First-principles data

When CoAl (R-3m) is calculated with r²SCAN (remark: doubtful: it includes the strain energy of another functional's geometry), the ΔE (vs. P2/m phase) is 193.0 meV atom⁻¹.
When CsCl-type LiAu (Pm-3m) is calculated with SCAN (remark: doubtful: it includes the strain energy of another functional's geometry), the ΔE (vs. P2/m phase) is -55.80 meV atom⁻¹.